Computed values

- spinel cadmium chromium sulfide, double counting: fixed, bands: pbesol, kelvin: 600: PBEsol+DMFT at 600 K with a fixed double counting, paramagnetic charge gap of the paramagnetic DMFT solution 1.4 eV, DMFT long-time local moment along one axis in the paramagnetic state, maximum over sites 3.15 μB, largest single-axis instantaneous local moment from dynamical mean-field theory 3.36 μB [experiment: CdCr2S4 (spinel, Fd-3m): optical gap 1.6 eV (300 K, approximate)]